We ran DFT (PBEsol) on the AuZn (001) surface in P213 (10.0 Å thin film) and found that its calculated Eg is 0.00 eV. Measurements on bulk AuZn (CsCl type, Pm-3m) find a band gap of 0 eV (a metal, no gap).

When the Ga3B2NP4 (11-20) surface in R3m (5.2 Å thin film) is calculated with hybrid DFT (HSE06), the calculated Eg is 0.55 eV.

When HfZrN2O in I4mm is calculated with AM05, the calculated Eg is 1.68 eV.

We ran hybrid DFT (HSE06) on ordered CdSnP1.5As0.5 in C2 and found that its calculated Eg is 0.94 eV.

We ran hybrid DFT (HSE06) on the AuZn2Ga (110) surface in P4/mmm (7.4 Å thin film) and found that its calculated Eg is 0.00 eV.

We ran hybrid DFT (HSE06) on the V4Ni2P3 (010) surface in Amm2 (15.7 Å thin film) and found that its calculated Eg is 0.00 eV.

When the Ti3InN (100) surface in C2/m (8.9 Å thin film) is calculated with DFT (PBEsol), the calculated Eg is 0.00 eV.

We ran r2SCAN+SOC on the ScHf2N3 (11-20) surface in P-3m1 (9.5 Å thin film) and found that its calculated Eg is 0.00 eV.

When the (010) surface of Rb2SnZn2Te4 in C2/m (8.9 Å film) is calculated with vdW-DF3-opt1, the calculated Eg is 1.09 eV.

We ran HSE12 on the Nb3WC4 (11-20) surface in R-3m (4.7 Å thin film) and found that its calculated Eg is 0.00 eV.

When GaAlBAs3 in Imm2 is calculated with DFT (r2SCAN), the calculated Eg is 1.00 eV.

When Np2AsP in P4/mmm is calculated with DFT (PBEsol), the calculated Eg is 0.00 eV.

We ran TM on TiW2NbO8 in Imm2 and found that its calculated Eg is 0.00 eV.

We ran HSE12 on the Sc3Rh4Cu (10-10) surface in R-3m (3.8 Å thin film) and found that its calculated Eg is 0.00 eV.

We ran hybrid DFT (HSE06) on the (11-20) surface of ZrPd2O6 in P-31m (5.1 Å film) and found that its calculated Eg is 2.08 eV.

When the (010) surface of Sr2CeO4 in Pbam (10.3 Å film) is calculated with HISS+SOC, the calculated Eg is 4.59 eV.